Calculated properties

the reaction Ir(C2H4)2(acac)* → Ir(C2H4)2* + acac* on Ir(211) precovered with 7.7 NH per nm², 1.82 nm² cell, acac: acetylacetonate / rev-vdW-DF2 (remark: the barrier may be far too high, as the path may not begin at the reactant's lowest pose; DFT didn't follow the whole path) / transition-state Ir–O bond length for the bond being broken: 2.28 angstrom / magnitude of the TS imaginary frequency with the slab atoms held fixed: 75 cm⁻¹ / net Bader charge of the adsorbate at the transition state: -0.27 e / ZPE correction to the forward barrier: -0.04 eV